W$_{4}$CuAgAl$_{6}$ in C2/m, No. 12 | SOGGA | volume per atom: 14.7 Å³ per atom